- the gas-phase ligand exchange MoOF4 + Al(N(CH3)2)3 → MoO(N(CH3)2)F3 + Al(N(CH3)2)2F: ωB97X-D3(BJ) d(Mo-F) for the reacting bond of reactant 1 1.84 Å, BO_Mayer(Mo–F) of the reacting bond in reactant 1 0.90, Hirshfeld charge q_Mo in reactant 1 1.13 e, reacting Al-N bond distance in reactant 2 1.78 Å, Mayer bond index for the Al-N bond that reacts in the second reactant 1.11, charge on the aluminum centre in the second reactant by Hirshfeld partitioning 0.58 e
- vacant C site near the interface of SiO$_2$ on 4H-SiC(11$\bar{2}$0), 6.9 Å past interface 1 into 4H-SiC, position bonded to 4 silicon atoms: HSE06 (remark: one site in one model) net spin magnetic moment in charge state +1 1 Bohr magnetons, shortest Si···Si separation across the vacancy, charge state +1 3.01 Å, max. Hirshfeld spin per atom (Si, q = +1) 0.14 Bohr magnetons
- reaction CoCp(CO)2(g) + 6 H2O2(g) → Co(s) + 7 CO2(g) + 17/2 H2(g): ωB97M(2) with measured sublimation enthalpies (remark: the same calculation in ωB97M-V missed its lab check) enthalpy change of the reaction at 298 K -16.39 eV
- amorphous hydrogenated silicon carbide (a-SiC:H) containing 42 at.% hydrogen (Si$_{40}$C$_{44}$H$_{60}$ model), reaction Si-C + CH3OH → Si-OCH3 + H-C of one molecule with one Si-C bond, Si–C 1.86 Å, one bond taken as typical, target Si linked to 1 H and 3 C, outgoing C linked to 4 Si at 95°/104°/109° to the bond: r2SCAN on r2SCAN+rVV10 geometries (remark: barely checked against measurements; the glass is a bond-switching model; probably about 0.2 eV too low, to judge by coupled cluster on molecules) transition-state energy relative to the gas-phase molecule and pristine glass 3.19 eV, activation energy relative to the molecule's lowest-energy state next to the bond 2.33 eV
- [TaO(C$_6$H$_4$O$_2$)(OH)$_3$]2- (solvent: water), octahedral, singlet, ligand bound by 2 phenolic O; ligand, in any protonation state: catecholate: B3LYP-D4/C-PCM with no outer waters O-H bond distance (most positive H) 0.968 Å, vibrational zero-point energy 332.2 kJ/mol, coordination number of tantalum 6
- monoclinic hafnia, bismuth-on-hafnium substitution, q = 0, S = 1/2, approximately C1 symmetry: PBEsol on HSE06 geometries (remark: this charge is never the stable one) sum of Bi atomic spin populations 0.21 electrons, sum of Hf atomic spin populations 0.03 electrons, sum of O atomic spin populations 0.76 electrons
- bare Al(111) surface, band of the antisymmetric deformation of CH3 bonded to Si (mixed with the umbrella of CH3 bonded to N; 7 modes per cell) at the reacting site before the step SiMe3* → SiMe2* + Me* (earlier: SiMe3(NMe2) dissociates at its bond to NMe2), supercell cross-section 1.1 nm²: rev-vdW-DF2 (remark: not checked against measurements) I$_{IR}$ per cell (E ⊥ surface) 2.1 km/mol
- a shorted capacitor of wurtzite Al0.86Sc0.14N (0001) between Al(111) electrodes, 8 cation planes thick, ordered alloy with zigzag chains of the rarer cation, fcc Al strained to fit the film, abrupt single-domain model: PBEsol with a finer k-mesh on r2SCAN+rVV10 geometries (remark: the same calculation in r2SCAN+rVV10 missed its lab check; an electrode reconstructed; includes any change in the interface's bonding) ΔΦ$_B$ for electrons (P away from electrode − P toward electrode) -0.22 eV
- In-Ga-Zn oxide (amorphous, 1:1:2 metal atomic ratio), O atom (neighbours Ga at 1.84 Å (which has 4 O), Ga at 1.85 Å (4 O), Zn at 2.01 Å (4 O)), defect-free quenched configuration #7, spectral broadening 1 eV, measured ZnO peak used as the energy calibration standard: r2SCAN with half a core hole (remark: not checked against measurements; a learned potential made the glass) σ$_{peak}$ (O K-edge absorption, 1st of 4 peaks) 1.05 Mb, cross section at the 2nd of 4 maxima in the O K-edge NEXAFS 1.32 Mb, O K-edge XANES intensity at the top of peak 3 of 4 (as a cross section) 0.50 Mb, σ$_{abs}$ at the 4th of 4 O K-edge maxima 0.52 Mb
- α-aluminum oxide, zirconium-on-aluminum substitution complexed with a germanium-on-aluminum substitution, charge-state-specific ground-state geometry: DD-r2SCAN (remark: not checked against measurements) (0/-1) level relative to the valence band maximum 8.02 eV, d(E$_T$ − E$_V$)/dp, 0/-1 level 23 meV/GPa, pressure derivative of the (0/-1) level depth below the conduction-band minimum 27 meV/GPa
- clean Si(001)-2×1, band of the wag of GeH2 bonded to Ge (one mode per cell) at the reacting site after the step Ge2H6(g) → Ge2H5* + H* (at neighbouring atoms of two dimers in one row (bare Si and bare Ge)), 2.4 nm² cell: rev-vdW-DF2 (remark: the product may have lower forms) harmonic frequency 465 cm-1
- wurtzite AlN (P63mc), Au on Al's site, charge -1, spin 1/2, about C3v symmetry, nucleus: Al with 4 N at 1.89 to 1.91 Å, 4.96 Å from the atom with the most spin: DD-PBE0 on HSE06 geometries ²⁷Al quadrupolar coupling constant 1.56 MHz, N↑ − N↓ in the atom's Voronoi cell 0.006 electrons
- H-terminated 4H-SiC(000$\bar{1}$) (one H per top C atom) after adsorption of 1.0 HF per nm², 0.98 nm^2 surface supercell: r2SCAN+rVV10 (remark: a rebuilt layer, which a real surface needn't reach; from a provisional projection; on the hexagonally stacked one of this polytype's two terraces) avg. ICOHP (Si–C back bonds, intact), before modification, surface Si binding 1 added F -7.27 eV, ICOHP_avg,after of retained Si–C back bonds for surface Si coordinated by 1 added F -7.41 eV
- bare Pt(111), ordered monolayer of the phosphonic acid C8H19O3P (R-PO(OH)2 → RPO3* + H2, R = octyl), 5 molecules per nm², 1 per cell: r2SCAN+rVV10 on rev-vdW-DF2 geometries (remark: this kind of calculation missed its lab check; such changes were mostly too negative) change in work function after coating (Δφ) -1.64 eV
- β-ZrF$_4$(100) with one ZrF$_4$ adunit, reaction Zr(NMe2)3* + F* + Ga(NMe2)3(g) → Zr(NMe2)4* + GaF(NMe2)2(g) at the added Zr atom (originally bonded to 6 F), 1.54 nm^2 surface supercell: RPBE//r2SCAN+rVV10 (remark: not checked against measurements; a state may be metastable) ΔE$_{uptake}$ of the ligand 1.15 eV
- In-Ga-Zn oxide (amorphous, 1:3:2 metal atomic ratio), O atom (bonded to 2 In and 2 Ga; 3.17 Å from the defect) at interstitial H (charge -1; as a hydroxyl; nearest metals Ga at 2.5 Å, Zn at 2.5 Å, Zn at 2.6 Å, Ga at 2.7 Å and In at 2.9 Å): HSE06 on r2SCAN geometries (remark: such values missed their lab check; a learned potential made the glass; metals trap two of the electrons, and in HSE06 such forms are almost never as stable as charge +1; includes a lasting rearrangement of the glass) nuclear quadrupole coupling constant C_Q of ¹⁷O -3.30 MHz
- SiBr3N(CH3)2 adsorbed on Si/Ti-terminated C54-TiSi2(131) (axes a < b < c): detailed balance with unit sticking on r2SCAN+rVV10//rev-vdW-DF2 (remark: the same calculation in rev-vdW-DF2 missed its lab check on binding energies; some starts fell apart, so it may be short-lived) log10(k$_{des}$/s⁻¹) at 200 °C 3.8, log10(k$_{des}$/s⁻¹) at 300 °C 6.2, log10(k$_{des}$/s⁻¹) at 400 °C 7.8
- near-interface Ga dangling bond with three N back-bonds at Al$_2$O$_3$/Al$_{0.25}$Ga$_{0.75}$N(0001), 0.9 Å into the Al0.25Ga0.75N from interface 1, the Ga face, (0001), of Al0.25Ga0.75N against Al2O3, total charge 0, reaction: Ga-H + NH3 → Ga-NH2 + H2: HISS (remark: one path at one site in one model; an end point may not be fully relaxed; not checked against measurements) activation energy for the reverse reaction, E$_a$,r 0.70 eV
- amorphous SiO2 with 4.1 OH per nm², reaction O-H* + O-BF2* → (O)2BF* + HF (later ligand exchange; following O-H* + BF3 → O-BF2* + HF; the grafted B is bonded to one O and one OH of the surface), 1.45 nm² cell: RPBE//r2SCAN+rVV10 (remark: r2SCAN+rVV10 missed its lab check on barriers; one patch of a glass that a learned potential made) activation energy 1.17 eV, ΔE‡_rev (adsorbed products → TS) 0.62 eV
- amorphous InGaZnO$_4$ cooled from the melt at 270 K/ps, O atom (of those within 4 Å) whose 1s level changes most at an O vacancy (charge +2): r2SCAN with half a core hole (remark: such values missed their lab check; a learned potential made the glass; some sites aren't minima in HSE06; some sites include a lasting rearrangement of the glass) ⟨E$_{onset}$⟩ of O K-edge XAS over the 6 sites bound to 1 In and 2 Ga (σ = 0.25 Mb, 1 eV smearing, energy scale set by the measured ZnO peak) 532.31 eV, O K-edge onset for O bonded to 1 In + 1 Ga + 2 Zn (σ = 0.25 Mb, 1 eV broadening, calibrated to expt. ZnO peak, avg. of 5 sites) 531.97 eV, 34-site mean of the normalised first moment M$_1$/M$_0$ of the O K-edge XAS (528–548 eV integration window, 1 eV broadening, calibrated against the measured ZnO peak) 538.75 eV, O K-edge XANES centroid energy (min. of 34 sites, range 528–548 eV, broadening 1 eV, calibrated to the expt. ZnO peak) 538.27 eV, normalized first moment of the O K-edge XAS over 528–548 eV (1 eV broadening, energy axis aligned to the experimental ZnO peak, highest of 34 sites) 539.33 eV, O K-edge NEXAFS centroid variability between sites (1 SD, n = 34) 0.25 eV
- NbAl$_3$ (niobium trialuminide) (#139), gallium diffusion via vacancies, occupying the Al lattice site, associated with a missing Al atom: r²SCAN (remark: this method missed its lab check) activation energy of diffusion at a fixed vacancy concentration 1.12 eV
- Si dangling bond backed by two Si and one Ge near the SiO$_2$/Si$_{0.5}$Ge$_{0.5}$(001) interface, with the Si$_{0.5}$Ge$_{0.5}$ strained to Si, 0.8 Å into the Si0.5Ge0.5 from interface 2, total charge 0, reaction: Si-H + H2O → Si-OH + H2: HSE06 (remark: one path at one site in one model; not checked against measurements) ΔE‡ (forward) 1.25 eV, activation energy for the reverse reaction, E$_a$,r 1.38 eV, E$_{FS}$ − E$_{IS}$ -0.13 eV
- 2H-MoTe2 (P63/mmc), interstitial Co, with the pure elements as reservoirs: HSE06 (remark: a lower state may be missing; a hybrid suits this metal reservoir poorly; not checked against measurements) formation energy for E$_F$ in the middle of the band gap 1.24 eV, favored charge state for the Fermi level at the gap center 0.00 e, formation energy E$_f$ of the defect with charge +1 for a Fermi level at the top of the valence band 0.89 eV, formation energy E$_f$ of the defect with charge 0 for a Fermi level at the top of the valence band 1.24 eV, formation energy E$_f$ of the defect with charge -1 for a Fermi level at the top of the valence band 2.31 eV
- A-lanthana, nitrogen-on-oxygen substitution complexed with an aluminum-on-lanthanum substitution, charge 0, spin 1/2, on the O site with 6 La at a mean 2.73 Å, about Cs symmetry, nucleus: La with 6 O at 2.38 to 2.75 Å and 1 N at 2.70 Å, 2.7 Å from the atom with the most spin, mean of 2 alike: r2SCAN on HSE06 geometries (remark: this charge is never the stable one) N↑ − N↓ in the atom's Voronoi cell -0.003 electrons